{"formula": "Ra2YSbO6", "sg": "Fm-3m", "xc": "PET-MAD-S 1.6 (machine-learned potential)", "minimum optical phonon frequency ω_min at the Γ point (imaginary modes negative) [cm^-1]": 98.71}